First-principles data

## glassy InGaZnO4, Ga atom (bonded to 4 O at 1.84 to 1.88 Å), undefected host, quenched structure no. 6
HSE06 on r2SCAN geometries results
remark: such values missed their lab check; a learned potential made the glass
⁷¹Ga quadrupole coupling constant (C_Q): 17.0 MHz